Q: What does GGA-PBEsol give for Ba₂ZnSn [No. 225] (remark: without LO-TO splitting)?
A: The highest zone-center phonon frequency is 98 cm-1.

Task: estimate the r²SCAN result for substitutional Ag on the Cu site (AgCu) (7-fold site) in SrCuBi [No. 160] (1 in 8).
Answer: substitution energy -0.11 eV

Q: What does GGA-PBEsol give for the (001) surface of Na2Cu2ZrS4 [C2/m] (6.5 Å film)?
A: The work function is 2.58 eV.

Q: What does PET-OMAD-S (machine-learned potential) give for neutral interstitial N (Nᵢ) in BaSr [No. 194] (36-atom cell, Ba-rich)?
A: The formation energy is -1.38 eV.

Q: What does r2SCAN+D3(BJ)-ATM+SOC give for a neutral Y vacancy (13-fold site) in Y8Ru [P-62m] (27-atom cell)?
A: The density of states within about 0.4 eV of the Fermi level is 1.271 states/eV per atom.

Task: estimate the r²SCAN result for Y₃Sc₃P₂As₃Sb [No. 8].
Answer: volume 22.9 Å³/atom

Q: What does mBEEF give for a neutral Al interstitial in In2Al2PAs3 [Amm2] (32-atom cell)?
A: The calculated gap between filled and empty levels is 0.000 eV.

Task: estimate the GGA-PBEsol result for the (100) surface of BeZn₂Te₃ [No. 44] (4.2 Å film).
Answer: electron affinity 3.00 eV

Q: What does optB88-vdW give for the (001) surface of RbTlAu₂I₄ [No. 23] (8.7 Å film)?
A: The electron affinity is 2.95 eV.

Task: estimate the GGA-PBEsol result for In₄TeS₃ [No. 6].
Answer: mean distance from S to its 3 nearest neighbours 2.570 Å and mean distance from Te to its 3 nearest neighbours 2.863 Å

Task: estimate the HSE06+D3(BJ) result for substitutional Au on the Pt site (AuPt) in sudovikovite (platinum diselenide) (1 in 9).
Answer: density of states within about 0.4 eV of the Fermi level 0.220 states/eV per atom

Task: estimate the r2SCAN+rVV10 result for the (110) surface of TiTaWRu [No. 99] (8.9 Å film).
Answer: density of states within about 0.2 eV of the Fermi level 0.790 states/eV per atom

Task: estimate the r²SCAN result for substitutional Sn on the Cr site (SnCr) in MnZnCr₄S₈ [No. 119] (1 in 8).
Answer: lattice constant a 7.164 Å, lattice constant c 10.12 Å, mean distance from the doped site to its 6 nearest neighbours 2.607 Å and change in volume per atom 2.514 %

Q: What does HSE06 give for Zn₄STe₃ [No. 215]?
A: The formation energy is -0.65 eV/atom.

Task: estimate the r²SCAN result for lanthanum cobalt manganite [No. 148].
Answer: formation energy -2.81 eV/atom

Q: What does r²SCAN give for Mg substituting for Nb in C15 NbCo2 [Fd-3m] (1 in 8)?
A: The density of states within about 0.4 eV of the Fermi level is 1.049 states/eV per atom, the spin polarisation near the Fermi level is -10.94 %, the net spin moment of the cell is 26.09 μB and the largest spin moment on one atom is 1.688 μB.